1. α-quartz SiO2(10-10) with 7.6 vicinal silanols per nm², after replacing 7.6 OH per nm² by Cl, 1.31 nm² cell: HSE06//r2SCAN+rVV10 vacuum potential energy step change from the unmodified surface, relative to the deep-slab potential 0.27 eV
2. LaCl3(10-10), ligand transfer Cl* + HCOOH → HCOO* + HCl, which hands HCOO to a top La atom (originally bonded to 8 Cl), 1.96 nm² cell: transition-state theory on rev-vdW-DF2//r2SCAN+rVV10 (remark: r2SCAN+rVV10 missed its lab check on barriers) log10 of the rate in s⁻¹ at which a free site reacts over the barrier with the gas at 1 Torr, 150 °C -1.2, log10 of the rate in s⁻¹ at which a free site reacts over the barrier with the gas at 1 Torr, 250 °C -0.8, log10 of the rate in s⁻¹ at which a free site reacts over the barrier with the gas at 1 Torr, 350 °C -0.4, common logarithm of the elementary-step rate constant in s⁻¹ at 150 °C, referenced to the adsorbed state -1.0, common logarithm of the elementary-step rate constant in s⁻¹ at 250 °C, referenced to the adsorbed state 1.6, common logarithm of the elementary-step rate constant in s⁻¹ at 350 °C, referenced to the adsorbed state 3.3
3. aluminium nitride, pair made of Li at the Al position and O at the N position, charge -1: DFT-r2SCAN (remark: such values missed their lab check) nitrogen 1s initial-state chemical shift in binding energy, referenced to the perfect lattice and averaged over the 2 atoms in the lower-valued of 2 distinct sets lying 2.5 Å from the centre of the defect -1.60 eV, initial-state N 1s core-level binding energy shift relative to the pristine crystal for an atom 2.5 Å from the defect center (higher value of 2 inequivalent site types at that distance) -1.47 eV, N 1s ΔBE (initial state, defective minus perfect crystal, 2-atom average at 3.6 Å from the defect center) -0.21 eV, N 1s ΔBE (initial state, defective minus perfect crystal, 2-atom average at 3.9 Å from the defect center) -0.26 eV
4. gaseous NbBr2, name: niobium dibromide: binary-encounter-Bethe (BEB) theory on G0W0 levels//ωB97X-D3(BJ) (remark: not checked against measurements) total electron-impact ionization cross section at the peak 14.3 Å², energy of the electron-impact ionisation cross-section maximum 60 eV
5. antipolar orthorhombic Pbca Hf<sub>0.5</sub>Zr<sub>0.5</sub>O<sub>2</sub> with cation fractions of 9.38% lanthanum and 9.38% phosphorus, stress-free, one quasi-random Hf13Zr13La3P3O64 cell: r2SCAN+rVV10 ECN of P 4.0, mean bond length around P 1.562 Å, ECN of O 2.7, mean bond length around O 2.021 Å
6. bare Ta(110), Cl atom (in Cl3Ta; bonded to Ta) of reacted TaCl5 (split into Cl3Ta (on Ta) and 2 × Cl (on Ta)), coverage 0.81 per nm²: r2SCAN on r2SCAN+rVV10 geometries (remark: other products may be lower) Bader effective charge of chlorine in the ground state -0.61 e, Q<sub>Bader</sub> of Cl (final state, incl. core-hole charge) -0.02 e, Bader electrons gained by the adsorbate upon core-hole creation (overestimates the charge transfer) 0.84
7. thermal atomic layer deposition of NiSi from Ni(CH<sub>2</sub>CHCH<sub>2</sub>)<sub>2</sub> followed by SiH<sub>2</sub>I<sub>2</sub> on the mixed Ni/Si-terminated NiSi(111) surface, doses: 10 Pa for 2 s then 100 Pa for 10 s, with 5 s purges: a mean-field microkinetic model on rev-vdW-DF2 (worse than guessing on published processes) (remark: this model missed its lab check; growth from the precursor alone may be false; the model has no sink for the precursor's carbon, so any that stays limits growth; some by-products' volatility is assumed; by-products leave only because the model's crowding weakens their binding; self-limited growth, with solid C favoured; the amount may depend on the film's assumed reach) net Ni loading per cycle at T = 300 °C 2.4 atoms/nm², net Si loading per cycle at T = 300 °C 2.1 atoms/nm²
8. amorphous In-Ga-Zn-O (In:Ga:Zn = 3:1:1), In atom (bonded to 5 O at 2.07 to 2.32 Å), defect-free, quenched sample 8: DFT-r2SCAN (remark: such values missed their lab check, which had only other elements; a learned potential made the glass) C_Q(¹¹⁵In) 218 MHz, asymmetry η<sub>Q</sub> of the quadrupole coupling tensor 0.35
9. a free-standing (110) film of 4 cation layers cut from α-PbO2-type (Pbcn) SnO2, indexed on a 4.7 × 5.7 × 5.2 Å cell, with 2 HF taken up on each face per 39 Å² cell: r2SCAN+rVV10 (remark: not checked against measurements) cation interlayer relaxation Δd_1,2 vs. bulk (counted from the surface inward, top and bottom averaged) -0.1 %, cation interlayer relaxation Δd_2,3 vs. bulk (counted from the surface inward, top and bottom averaged) -0.1 %
10. a-Al<sub>2</sub>O<sub>3</sub> (7.2 OH/nm²), N atom (bonded to 2 C and Zr, and to Al of the surface) of intact adsorbed Zr(NEtMe)4, coverage 0.45 per nm²: r2SCAN+rVV10 (remark: one small patch, and a learned potential made the glass; the surface is metastable, as it has a lower form; at best metastable, as a reacted form is lower; a bond of the surface opens) bonded N–C distance 1.48 Å, bonded N–Zr distance 2.34 Å, adsorbate–substrate bond distance d(N–Al) 1.96 Å, perpendicular height above the outermost heavy atom of the adsorbate-free substrate 0.2 Å
11. amorphous Si2N2O with 1.7 NH2, 3.4 OH and 3.4 NH per nm², after adsorbing 6.8 HCl per nm², 1.18 nm² cell: r2SCAN+rVV10 (remark: a rebuilt layer, which a real surface needn't reach; one patch of a glass that a learned potential made; the starting surface has a lower form) pre-modification mean Bader charge of surface N that becomes bonded to 1 added H -2.38 e, mean Bader charge of surface N bonded to 1 added H, after modification -2.00 e, pre-modification average N–Si back-bond distance (bonds that remain unbroken) at surface N sites that bind 1 added H 1.761 Å, mean N–Si back-bond length after modification, intact back bonds of surface N bonded to 1 added H 1.732 Å
12. diamond-cubic Ge (Fd-3m), Nb on Ge's site, at the measured lattice, charge -1, spin 1, about Td symmetry, nucleus: Nb with 4 Ge at 2.53 Å, part of the defect and with the most spin: DD-PBE0 on HSE06 geometries Voronoi atomic spin population ρ 1.499 electrons
13. ScAl (Pm-3m), free-standing 0.77 nm diameter [111] nanowire, 14 atoms per repeat, as Al7Sc7, 300 K, current along the wire: PBEsol on rescaled r2SCAN geometries (remark: not checked against measurements; partly reconstructed from the ideal cut; very sensitive to the Fermi level) ballistic conductance G with a rigid -0.2 eV shift of the Fermi level 4.63 G₀, ballistic conductance G with a rigid -0.1 eV shift of the Fermi level 4.32 G₀, ballistic conductance G with a rigid +0.1 eV shift of the Fermi level 2.29 G₀, ballistic conductance G with a rigid +0.2 eV shift of the Fermi level 2.16 G₀
14. P21/c monoclinic phase of HfO<sub>2</sub> with La dopants on 6.25% of cation sites and P co-dopants on 6.25%, stress-free, one quasi-random Hf28La2P2O64 cell: DFT-HSE06 (remark: not checked against measurements) calculated electronic band gap (counting any defect levels) 5.61 eV
15. Ni(tmeda)Cl<sub>2</sub>/purge/Al(CH<sub>3</sub>)<sub>3</sub>/purge thermal ALD process for Ni<sub>2</sub>Al<sub>3</sub> on Ni<sub>2</sub>Al<sub>3</sub>(10-11) (Al termination), doses: 10 Pa for 2 s then 100 Pa for 10 s, with 5 s purges, tmeda: tetramethylethylenediamine: a mean-field microkinetic model on optB88-vdW//rev-vdW-DF2 (worse than guessing on published processes) (remark: this model missed its lab check; the precursor already loosens a ligand as it lands; the model has no sink for the precursor's carbon, so any that stays limits growth; saturation is unsure, as dense layers rebuild the surface; no growth of Ni2Al3, with solid C favoured; that may be false, as this functional puts deposition too far uphill) net Al loading per cycle at T = 100 °C 0.00 atoms/nm², net Ni loading per cycle at T = 100 °C 0.010 atoms/nm², net Al loading per cycle at T = 300 °C 0.0050 atoms/nm², net Ni loading per cycle at T = 300 °C 0.00 atoms/nm²
16. aqueous reaction Si(NH<sub>2</sub>)(OH)<sub>2</sub>-NHSiH<sub>3</sub> + HF + H<sub>3</sub>PO<sub>4</sub> (Si–N cleavage, silicon nitride cluster model), 3 further explicit waters, etchant at 1 mol/L, its parts already together, an alternative to the lowest path found, associative path: PBE0-D3(BJ)/SMD//B3LYP-D4 (remark: this method missed its lab check; rough, as a constrained structure stands in for a saddle; ωB97M-V's Si-N barriers are far below those from measured etch rates) largest free energy barrier at 25 °C measured from the reactants or any preceding minimum 34.4 kJ/mol